Calculated properties

hafnium tin oxide HfSnO3 in #38; HSE; calculated bandgap energy 2.89 eV
silver magnesium gallium telluride AgMgGaTe3 in #122; r²SCAN+rVV10; crystallographic density Dx 5.19 g/cm3; energy relative to competing phases 16 meV/atom; energy of cohesion 3.12 eV per atom
Ba2BrCuO2 in #166; r²SCAN; self-trapped hole level depth 1.06 eV; self-trapping energy for holes 0.47 eV
Na24Er7ScBr48 in P-1; r²SCAN+rVV10; modulus of rigidity (G) 11 GPa; elastic modulus 28 GPa
KSrNb2O6 in P4/mmm; r²SCAN+rVV10; formation energy -3.04 eV per atom
Rb2SiAs2 in Ibam; r²SCAN; crystallographic density Dx 3.57 g/cm3; energy relative to competing phases -96 meV/atom; energy of cohesion 2.96 eV per atom
BGe2P (001) in #122; r²SCAN; surface energy 1.32 J/m^2
Cu3Au-type Ag3Au; r²SCAN+rVV10; bulk modulus B 125 GPa